| Crystal | Symmetry | Case | Functional | Result |
|---|---|---|---|---|
| Bi2Co3Te2 | No. 12 | - | MACE-MPA-0 (machine-learned potential) | formation energy -0.03 eV per atom |
| α-lithium iodate | - | [0001] axis strained uniaxially by +1% | DFT (PBEsol) | mean transverse strain -0.094 % |